Calculated properties

Zr6AlSn (Pm-3) | rev-vdW-DF2 (remark: doubtful: it includes the strain energy of another functional's geometry) | E_f: -0.3 eV per atom